Computed values

r2SCAN meta-GGA predicts that SrIrIn4(011) (Pmma) has a work function of 2.90 eV.

the study of doping limits (r2SCAN, against HSE06's band edges) predicts that LiBaAlAs2 (Fddd) has a p-type doping limit above the valence-band top of 0.09 eV and a n-type doping limit below the conduction-band bottom of -0.21 eV.

r2SCAN meta-GGA predicts that Nb6PdAu(201) (Pm-3) has a surface energy of 2.44 J/m2.

r2SCAN meta-GGA gives Zr10Pb3B14Bi (P3m1) an energy of formation of -0.84 eV/atom.

r2SCAN meta-GGA predicts that K2BaIrO4 (I-4m2) has a net moment of 0.00 μB/atom.

r2SCAN+rVV10 predicts that W3TeF16 (P1) has a density of 5.15 g/cm³, an energy above competing phases of 44 meV/atom and a cohesive energy of 4.74 eV/atom.

r2SCAN+rVV10, against HSE06's band edges predicts that H at an interstitial site in InGaTe2 (P63mc) (remark: relaxed again to a c axis 6% shorter than its try's) has a defect's donor level, below the conduction-band bottom of 0.77 eV and a formation energy of interstitial H⁺ at the valence-band top of 1.71 eV.

r2SCAN+rVV10 gives AgIn3As2S2 (P-4m2) a shear modulus of 19 GPa and a Young's modulus of 53 GPa.

HSE06 hybrid DFT gives NdTaO4 (Pbca) (remark: 4f levels left out) a calculated band gap of 5.99 eV.

r2SCAN meta-GGA predicts that LiZr3Pd2N (Pmma) has an elongation of the equilibrium shape of 1.01, a flatness of the equilibrium shape of 1.52, a share of the equilibrium shape on its main form of face of 29 %, a mean surface energy of the equilibrium shape of 1.31 J/m², a formation energy of a 5 nm particle of -0.640 eV per atom and a sphericity of the equilibrium shape of 0.92.

r2SCAN+rVV10 predicts that AlGeO2(AsO4) (P1) has an electrons' distance to the next band at their edge of 3.58 eV, a holes' least distance to the next band, among the states near their edge of 0.31 eV, a hole mass in the lightest direction of 3.81 mₑ, a hole mass in the heaviest direction of 21.03 mₑ, a distance from the holes' edge to the other spin's of 0.00 eV and a holes' distance to the next band at their edge of 0.75 eV.

r2SCAN meta-GGA gives tetragonal silver(II) oxide(110) a surface energy of 0.83 J/m2.